Calculated properties

PBEsol gives Li4CaN2 [I41/amd] a V/N of 12.6 Å³ per atom.

PBEsol predicts that MgHe2TiF6 [Fm-3m] has a static dielectric constant of 6.3.

PBEsol gives KNa2AuSe2 [Pnnm] (remark: doubtful) a hole effective mass (harmonic mean over directions) of 1.262 m_e.

HSE06 gives InGa2N2As [P3m1] (+2.4% biaxial strain in the (10-10) plane) a V/N of 16.7 Å³ per atom.